Simulation summary

At the DFT (PBEsol) level, a (112̄0) slab of Ba₂AgAuBi₂ (P6̄m2) (7.5 Å film) (remark: doubtful) shows a density of states within about 0.2 eV of the Fermi level of 0.163 states/eV per atom.
According to DFT (r2SCAN), a (112̄0) slab of NiMoP₂ (P6₃/mmc) (5.0 Å film) has a density of states within about 0.2 eV of the Fermi level of 0.370 states/eV per atom.
At the DFT (PBE) level, a (100) slab of CoPtNi (P4/nmm) (3.9 Å film) shows a density of states within about 0.2 eV of the Fermi level of 1.345 states/eV per atom, a spin polarisation near the Fermi level of -61.94 % and a largest spin moment on one atom of 1.993 μB.
According to DFT (PBE), a (010) slab of Fe₃Co₂Ni (Cmmm) (17.5 Å film) has a density of states within about 0.2 eV of the Fermi level of 0.980 states/eV per atom, a spin polarisation near the Fermi level of -71.79 % and a largest spin moment on one atom of 2.932 μB.
At the DFT (PBE) level, a 2D form of TaWSe₄ (Cm) (2 layers) shows a density of states within about 0.2 eV of the Fermi level of 0.559 states/eV per atom.
At the WC level, a (110) film of RuRhAl2 (about 10 Å thick, with Ge for the outermost Al) shows a density of states within about 0.2 eV of the Fermi level of 0.460 states/eV per atom.
According to DFT (LDA), a (111) slab of Au (Fm3̄m) (21.6 Å film) has a density of states within about 0.2 eV of the Fermi level of 0.312 states/eV per atom.
According to PBEsol+D3(BJ), a (0001) slab of 4H-Cu (P6₃/mmc) (18.7 Å film) has a density of states within about 0.2 eV of the Fermi level of 0.318 states/eV per atom.
At the DFT (LDA) level, a (110) slab of MoSi2-type Hf₂Cu (11.0 Å film) shows a density of states within about 0.2 eV of the Fermi level of 0.917 states/eV per atom.
At the vdW-DF2 level, a (0001) surface slab of Ni (about 10 Å thick) shows a density of states within about 0.2 eV of the Fermi level of 1.951 states/eV per atom, a spin polarisation near the Fermi level of -83.78 % and a largest spin moment on one atom of 0.656 μB.
At the DFT (PBEsol) level, NiFe (P-6m2) shows a density of states within about 0.2 eV of the Fermi level of 0.946 states/eV per atom, a mean Fermi velocity of 3.159 10⁵ m/s, a spin polarisation near the Fermi level of -41.84 % and a largest spin moment on one atom of 2.333 μB. Experimentally, Fe0.5Ni0.5 (alloy, Fm-3m) has an ordered moment of 2.54 μB (single crystal, for Fe, 300 K, disordered, neutron scattering).
According to DFT (PBEsol), a (001) slab of HfZr₂N₃ (Immm) (19.3 Å film) has a density of states within about 0.2 eV of the Fermi level of 0.387 states/eV per atom.